Computed values

crystal  space group  case  theory  ionization energy [eV]
rhombohedral Cd5SeS4  R3m  (01-120) surface plane, terminated by Cd5SeS4 over Cd5SeS4, from the bulk band edges  r2SCAN+rVV10  5.98